{"compound": "BaH₄O₂BrCl", "space_group": "Cm", "method": "HSE", "electron effective mass [m_e]": 0.50}
{"compound": "ordered MgSe₀.₅Te₀.₅", "space_group": "P4/mmm", "method": "GGA-PBEsol", "shear sound speed (polycrystalline) [km/s]": 2.859, "Debye temperature from elastic constants [K]": 330.8}
{"compound": "AlB2-type ScZn₂", "method": "r2SCAN-L", "average volume per atom [Å³ per atom]": 17.1}
{"compound": "ordered Sc₀.₂₅Ga₀.₅Al₀.₂₅N", "space_group": "Pmm2", "method": "SevenNet-l3i5 (machine-learned potential)", "Hill shear modulus [GPa]": 72.08, "VRH-averaged elastic modulus E [GPa]": 188.4, "Poisson's ratio (Hill)": 0.307, "polycrystalline longitudinal sound velocity [km/s]": 7.545, "shear sound speed (polycrystalline) [km/s]": 3.981, "Debye temperature from elastic constants [K]": 575.5}